Simulation summary

r2SCAN run on MnP-type palladium monosilicide, dilute V solute finished: heat of solution of V on Pd's site = -0.46 eV, heat of solution of V on Pd's site at saturation = 0.94 eV, change of volume by one atom of V on Pd's site = -1.6 Å³, binding energy of V on Pd's site with a vacancy = -0.39 eV